compound  system  method  remark  quadrupole coupling C_Q of ⁷¹Ga [MHz]
amorphous gallium zinc oxide with an atomic Ga:Zn ratio of 1:1  Ga atom (bonded to 4 O at 1.81 to 1.91 Å), quenched sample no. 4, free of defects  LAK on r²SCAN geometries  such values missed their lab check; a learned potential made the glass  18.7
amorphous gallium zinc oxide with an atomic Ga:Zn ratio of 2:1  Ga atom (bonded to 4 O at 1.81 to 1.87 Å) (the highest in coupling of 3 such), quenched sample no. 5, free of defects  r²SCAN with semicore states  such values missed their lab check; a learned potential made the glass  17.8
amorphous In-Ga-Zn oxide (In:Ga:Zn = 1:1:2)  Ga atom (bonded to 4 O; 3.80 Å from the defect) at an O vacancy holding one H (charge -1; as H on metal; the missing O was bonded to 2 Ga and 1 Zn; nearest metals Ga at 1.5 Å, Ga at 1.7 Å, Zn at 2.1 Å, Zn at 3.2 Å and Zn at 3.4 Å)  LAK on r²SCAN geometries  such values missed their lab check; a learned potential made the glass; metals trap two of the electrons, and in HSE06 such forms are almost never as stable as charge +1  -8.6
amorphous indium gallium oxide with an atomic In:Ga ratio of 1:1  Ga atom (bonded to 4 O; to 5 O without the defect; 3.49 Å from the defect) at interstitial H (charge -1; as a hydroxyl; nearest metals Ga at 2.6 Å, In at 2.6 Å, In at 2.6 Å, Ga at 3.1 Å and In at 3.2 Å)  HSE06 on r²SCAN geometries  such values missed their lab check; a learned potential made the glass; it may ionize in a larger cell; metals trap two of the electrons, and in HSE06 such forms are almost never as stable as charge +1; includes a lasting rearrangement of the glass  -22.2